Simulation summary

We ran LDA on the Ni_As defect in luzonite (AsCu3S4) (1 of 5 replaced) (remark: doubtful: it includes the strain energy of another functional's geometry) and found that its substitutional energy is -0.3 eV.
We ran r²SCAN+rVV10 on the Li_Co defect in AlCo2Si2 (space group #164) (1 of 12 replaced) and found that its substitutional energy is 1.4 eV.
When the W_Ti defect (next to 8 Ti and 4 Zn) in AuTi4Zn (space group #123) (1 of 16 replaced) is calculated with r²SCAN, the substitutional energy is 1.1 eV.
We ran HSE06 on the Lu_Y defect in strontium yttrate (SrY2O4) (space group #227) (1 of 8 replaced) and found that its substitutional energy is 0.1 eV.
We ran r²SCAN+rVV10 on the Ge_Al defect (next to 2 Co and 6 Fe) in Al2CoFe (space group #51) (1 of 16 replaced) (remark: doubtful: it includes the strain energy of another functional's geometry) and found that its substitutional energy is 0.1 eV.
We ran SevenNet-0 (machine-learned potential) on the C_N defect in As4Ga3In3N2 (space group #8) (1 of 6 replaced) and found that its substitutional energy is 1.7 eV.
We ran r²SCAN+SOC on the Cu_Zn defect in Au2Ba3P4Zn2 (space group #164) (1 of 8 replaced) (remark: doubtful: it includes the strain energy of another functional's geometry) and found that its substitutional energy is 0.5 eV.
We ran PBEsol on Mo substituting for Ge in rutile GeO2 (space group P42/mnm) (1 in 16) and found that its substitutional energy is 0.5 eV.